We ran r²SCAN on Y at the Σ7 (321)[-111] symmetric tilt grain boundary in bcc Mo (one solute atom per 0.93 nm²) (remark: not checked against measurements) and found that its surface segregation energy from a substitutional site in bulk Mo, solute left at its as-cleaved site (negative if bound) is -2.67 eV.